First-principles data

## RbNa3Pa4O12 (rubidium sodium protactinium oxide) in #204
r2SCAN shifted to the HSE06 gap results
n(0): 1.94
ε∞: 3.76
RI at 589 nm: 1.98
Abbe number: 36
direct absorption edge (α = 1 μm⁻¹): 5.54 eV
computed optical absorption onset relative to Eg: 0.53 eV

## Pd5PtAg4 in P4/mmm
r2SCAN results
density of states at the Fermi level with spin-orbit coupling: 0.64 per eV per atom

## La2Pd4AgZn3 in P-4m2
r2SCAN results
bulk modulus K: 99 GPa

## CaZrWO6 (calcium zirconium tungsten oxide) in #163
r2SCAN results
B/G: 2.07
speed of sound (longitudinal): 5.66 km s⁻¹
shear sound velocity: 3.07 km s⁻¹
average elastic wave velocity vm: 3.42 km s⁻¹
Debye temperature θD: 428 K
theoretical minimum κL: 1.2 W/mK

## intermetallic La5Pb4 in #62
r2SCAN results
average partial charge on lanthanum by Bader partitioning: 1.37 e
average partial charge on lead by Bader partitioning: -1.71 e

## RbNaPdSb2 (rubidium sodium palladium antimonide) in #63
HSE06 results
computed band gap including spin-orbit coupling: 0.00 eV

## Ho2FeC4 (holmium iron carbide) in #72
r2SCAN results
elastic stiffness C11: 333 GPa
elastic stiffness C12: 146 GPa
elastic stiffness C13: 51.0 GPa
elastic stiffness C22: 211 GPa
elastic stiffness C23: 69.4 GPa
elastic stiffness C33: 370 GPa

## vanadium borate (VBO3) in #11
r2SCAN+U results
B–O nearest-neighbor distance: 1.36 angstrom
V–O nearest-neighbor distance: 1.97 angstrom

## La2RuGe3 (lanthanum ruthenium germanide) in #69
r2SCAN results
interband contribution to ε2 at 0.5 eV: 47
interband contribution to ε2 at 0.75 eV: 34
interband contribution to ε2 at 1 eV: 24
interband contribution to ε2 at 1.25 eV: 19
interband contribution to ε2 at 1.5 eV: 21
interband contribution to ε2 at 2 eV: 16

## intermetallic SrPtBi in #62
r2SCAN+rVV10 results
Vzz at the Sr nucleus: 0.73 ×10²¹ V/m²
Sr-site field-gradient asymmetry parameter: 0.14
Sr quadrupolar coupling constant CQ (absolute value): 5.36 MHz
highest NQR transition frequency for Sr: 0.892 MHz
Vzz at the Bi nucleus: 20.3 ×10²¹ V/m²
Bi-site field-gradient asymmetry parameter: 0.29

## intermetallic Sc6MgRh5 in #71
r2SCAN results
N_3d(EF) of Sc in states/(eV·Sc atom): 0.41
N_4d(EF) of Rh in states/(eV·Rh atom): 0.22

## Fe2PuI8 (iron plutonium iodide) in #12
r2SCAN+U+rVV10 results
formation energy per atom: -0.68 eV per atom